When SrRu$_{2}$O$_{6}$ [P-31m, #162] (biaxial ε$_{∥}$ = -0.8%, (10-10) plane) is calculated with PET-MAD-S 1.6 (machine-learned potential), the lowest zone-center optical phonon frequency (negative if imaginary) is 110.3 1/cm. When BaAgSiGe$_{2}$ [I4mm, #107] is calculated with PET-OMat-S (machine-learned potential), the E$_{form}$ is -0.3 eV/atom. When Li4IClBr2 [I-4] is calculated with r2SCAN meta-GGA, the lowest zone-center optical phonon frequency (negative if imaginary) is 66.50 1/cm, the ⟨ε$_{∞}$⟩ is 2.728, the direction-averaged n(0) is 1.651 and the optical birefringence (extraordinary minus ordinary) is 0.000. We ran HSE06 hybrid DFT on TaSnSi$_{2}$CGe$_{3}$ [Cm, #8] and found that its V/N is 21 A^3/atom. We ran PBEsol+SOC on Mo$_{2}$InGaO$_{6}$ [Pm, #6] and found that its magnetic moment is 0.4 μ_B/atom. We ran r2SCAN meta-GGA on stannite Cu$_{2}$CdSnTe$_{4}$ and found that its V/N is 30 A^3/atom. When AuCd2GaO4 [I-42m] is calculated with r2SCAN meta-GGA, the E$_{form}$ is -1.1 eV/atom. When MgYAuGa [F-43m, #216] is calculated with MACE-MPA-0 (machine-learned potential), the K$_{0}$ is 73 GPa. We ran PET-OMAD-S (machine-learned potential) on Ru$_{2}$RhAg [Pmmm, #47] and found that its E$_{form}$ is 0.4 eV/atom. When PtS$_{2}$O$_{8}$ [C2/m, #12] is calculated with SCAN+rVV10 (remark: doubtful: it relaxed to a cell whose proportions differ from the given one's by over 8%), the V/N is 13 A^3/atom. When RaSrBr$_{4}$ [R-3m, #166] is calculated with r2SCAN meta-GGA (remark: without LO-TO splitting), the highest phonon wavenumber at q = 0 (without LO–TO splitting) is 116 1/cm. We ran DFT-LDA on Ga$_{2}$TeSe [P-6m2, #187] and found that its lowest zone-center optical phonon frequency (negative if imaginary) is 23.11 1/cm. When Cd$_{2}$Sn$_{2}$AsP$_{3}$ [C2, #5] is calculated with DFT (PBEsol) (remark: without LO-TO splitting), the highest phonon wavenumber at q = 0 (without LO–TO splitting) is 331 1/cm. We ran LC-ωPBE on BaCaOSe [P6$_{3}$mc, #186] and found that its V/N is 27 A^3/atom. We ran DFT (PBEsol) on KTlLi4Nb2S8 [Pm] (remark: without LO-TO splitting) and found that its highest phonon wavenumber at q = 0 (without LO–TO splitting) is 494 1/cm. When BiSF [P63mc] is calculated with RPA@r2SCAN, the E$_{form}$ is -1.3 eV/atom.